## Ti2Zn2InGa in P-6m2
PET-OMAD-S (machine-learned potential) results
incompressibility: 108 GPa